When tetragonal BiKO6Ti2 (space group P4mm, tetragonal) is calculated with r2SCAN+rVV10, the ρ is 5.90 g/cm3, the energy above the lowest-energy combination of other phases is -3 meV/atom and the cohesion energy is 5.76 eV per atom. In the lab, K0.5Bi0.5TiO3 (alloy, tetragonal, P4mm) shows a density of 5.77 g/cm³ (ceramic, 298 K, X-ray density, powder XRD Rietveld).
When KCu2Cl3 (space group Cmcm) is calculated with r2SCAN, the ρ is 3.20 g/cm3, the energy above the lowest-energy combination of other phases is 29 meV/atom and the cohesion energy is 3.21 eV per atom.